Simulation summary

crystal & symmetry & system & theory & result \\
\hline
monoclinic Pd3BiSbSe2 & C2/m & - & RPBE & density of states within about 0.4 eV of the Fermi level 0.356 states/eV per atom; energy of mixing from Pd3Bi2Se2 and Pd3Sb2Se2 in the C2/m structure -12.85 meV/atom \\
monoclinic NbVO5 (010) surface & Cm & d_slab = 9.3 Å & HSE & calculated smallest direct gap 3.285 eV \\